First-principles data

r2SCAN predicts that orthorhombic Zn2SnGeN4 [Pmn2_1] has a Zn root mean square displacement (1D RMSD) at 0 K of 0.040 Å, a Sn root mean square displacement (1D RMSD) at 0 K of 0.031 Å, a Ge root mean square displacement (1D RMSD) at 0 K of 0.033 Å and a N root mean square displacement (1D RMSD) at 0 K of 0.050 Å. r2SCAN+U predicts that spinel CdFe2O4 [Fd-3m] has a Cd root mean square displacement (1D RMSD) at 0 K of 0.037 Å, a Fe root mean square displacement (1D RMSD) at 0 K of 0.040 Å and an O root mean square displacement (1D RMSD) at 0 K of 0.054 Å. r2SCAN+U gives rhombohedral La2CoGaO6 [R-3] a La root mean square displacement (1D RMSD) at 0 K of 0.033 Å, a Co root mean square displacement (1D RMSD) at 0 K of 0.032 Å, a Ga root mean square displacement (1D RMSD) at 0 K of 0.034 Å and an O root mean square displacement (1D RMSD) at 0 K of 0.057 Å. r2SCAN gives ScNi2Si3 [I4/mmm] a Sc root mean square displacement (1D RMSD) at 0 K of 0.046 Å, a Ni root mean square displacement (1D RMSD) at 0 K of 0.039 Å and a Si root mean square displacement (1D RMSD) at 0 K of 0.048 Å. r2SCAN predicts that monoclinic SrZnV2O7 [P2_1/c] has a Sr root mean square displacement (1D RMSD) at 0 K of 0.041 Å, a Zn root mean square displacement (1D RMSD) at 0 K of 0.044 Å, a V root mean square displacement (1D RMSD) at 0 K of 0.039 Å and an O root mean square displacement (1D RMSD) at 0 K of 0.063 Å. r2SCAN+rVV10 gives monoclinic CsBa2Br5 [P2_1/c] a Cs root mean square displacement (1D RMSD) at 0 K of 0.051 Å, a Ba root mean square displacement (1D RMSD) at 0 K of 0.043 Å and a Br root mean square displacement (1D RMSD) at 0 K of 0.054 Å. r2SCAN+rVV10 gives LaAsTe [Pnma] a La root mean square displacement (1D RMSD) at 0 K of 0.035 Å, an As root mean square displacement (1D RMSD) at 0 K of 0.043 Å and a Te root mean square displacement (1D RMSD) at 0 K of 0.038 Å. r2SCAN gives Ba2PdZrO6 [Fm-3m] a Ba root mean square displacement (1D RMSD) at 0 K of 0.034 Å, a Pd root mean square displacement (1D RMSD) at 0 K of 0.027 Å, a Zr root mean square displacement (1D RMSD) at 0 K of 0.031 Å and an O root mean square displacement (1D RMSD) at 0 K of 0.058 Å. r2SCAN+rVV10 predicts that tetragonal Ba2WS5 [I4mm] has a Ba root mean square displacement (1D RMSD) at 0 K of 0.043 Å, a W root mean square displacement (1D RMSD) at 0 K of 0.035 Å and a S root mean square displacement (1D RMSD) at 0 K of 0.057 Å. r2SCAN+rVV10 gives CaY2S4 [Fd-3m] a Ca root mean square displacement (1D RMSD) at 0 K of 0.054 Å, an Y root mean square displacement (1D RMSD) at 0 K of 0.043 Å and a S root mean square displacement (1D RMSD) at 0 K of 0.054 Å. r2SCAN gives orthorhombic SrLaAl3O7 [Cmm2] a Sr root mean square displacement (1D RMSD) at 0 K of 0.041 Å, a La root mean square displacement (1D RMSD) at 0 K of 0.034 Å, an Al root mean square displacement (1D RMSD) at 0 K of 0.043 Å and an O root mean square displacement (1D RMSD) at 0 K of 0.058 Å. r2SCAN predicts that half-Heusler VCoGe has a V root mean square displacement (1D RMSD) at 0 K of 0.038 Å, a Co root mean square displacement (1D RMSD) at 0 K of 0.036 Å and a Ge root mean square displacement (1D RMSD) at 0 K of 0.036 Å.